DFT results

Rb2ZnTiS4 (Fddd) was studied in r²SCAN+rVV10, where its elastic constant C44 equals 5.9 GPa, its elastic constant C55 equals 5.6 GPa and its elastic constant C66 equals 13.8 GPa. Within r2SCAN meta-GGA, MgAg2 (I4/mmm) is found to have an elastic constant C11 of 82.6 GPa, an elastic constant C12 of 81.7 GPa, an elastic constant C13 of 73.3 GPa, an elastic constant C33 of 102 GPa, an elastic constant C44 of 49.2 GPa and an elastic constant C66 of 61.7 GPa. CsLiSO3·2H2O (Cm) was studied in r2SCAN meta-GGA, where its elastic constant C44 equals 7.2 GPa, its elastic constant C55 equals 8.2 GPa, its elastic constant C66 equals 5.8 GPa, its elastic constant C15 equals 0.6 GPa, its elastic constant C25 equals -1.5 GPa and its elastic constant C35 equals -0.3 GPa. Ba2CaPt7B2 (R-3m) was studied in r2SCAN meta-GGA, where its elastic constant C11 equals 233 GPa, its elastic constant C12 equals 96.1 GPa, its elastic constant C13 equals 82.4 GPa, its elastic constant C33 equals 194 GPa, its elastic constant C44 equals 39.9 GPa and its elastic constant C14 equals 5.9 GPa. Ca5Ga6O14 (Cmc21) was studied in r2SCAN meta-GGA, where its elastic constant C11 equals 180 GPa, its elastic constant C12 equals 71.6 GPa, its elastic constant C13 equals 69.1 GPa, its elastic constant C22 equals 187 GPa, its elastic constant C23 equals 62.1 GPa and its elastic constant C33 equals 181 GPa. HfRhPtGa (I-4m2) was studied in r2SCAN meta-GGA, where its elastic constant C11 equals 244 GPa, its elastic constant C12 equals 203 GPa, its elastic constant C13 equals 160 GPa, its elastic constant C33 equals 323 GPa, its elastic constant C44 equals 70.0 GPa and its elastic constant C66 equals 157 GPa. Within r2SCAN meta-GGA, Sc5HfN4 (C2/m) is found to have an elastic constant C44 of 78.0 GPa, an elastic constant C55 of 107 GPa, an elastic constant C66 of 125 GPa, an elastic constant C15 of -13.2 GPa, an elastic constant C25 of 1.7 GPa and an elastic constant C35 of 3.6 GPa. Ca4MgNi3Si8O24 (C2) was studied in r²SCAN+U, where its elastic constant C44 equals 76.8 GPa, its elastic constant C55 equals 56.0 GPa, its elastic constant C66 equals 75.1 GPa, its elastic constant C15 equals 20.9 GPa, its elastic constant C25 equals 12.9 GPa and its elastic constant C35 equals 23.6 GPa. MgPd7As2 (I4/mmm) was studied in r2SCAN meta-GGA, where its elastic constant C11 equals 199 GPa, its elastic constant C12 equals 123 GPa, its elastic constant C13 equals 124 GPa, its elastic constant C33 equals 189 GPa, its elastic constant C44 equals 53.6 GPa and its elastic constant C66 equals 58.6 GPa. Within r2SCAN meta-GGA, Sc3Pd2Si4 (C2/m) is found to have an elastic constant C44 of 67.1 GPa, an elastic constant C55 of 58.0 GPa, an elastic constant C66 of 90.2 GPa, an elastic constant C15 of -22.1 GPa, an elastic constant C25 of 4.2 GPa and an elastic constant C35 of -23.4 GPa. Co2GeF8 (P-1) was studied in r²SCAN+U, where its elastic constant C24 equals -1.5 GPa, its elastic constant C25 equals 9.4 GPa, its elastic constant C26 equals 11.1 GPa, its elastic constant C34 equals -32.9 GPa, its elastic constant C35 equals 1.7 GPa and its elastic constant C36 equals 7.3 GPa. Within r2SCAN meta-GGA, CuAl2Se3S (P1) is found to have an elastic constant C24 of 1.7 GPa, an elastic constant C25 of 0.7 GPa, an elastic constant C26 of -1.6 GPa, an elastic constant C34 of 1.6 GPa, an elastic constant C35 of 1.9 GPa and an elastic constant C36 of -0.8 GPa.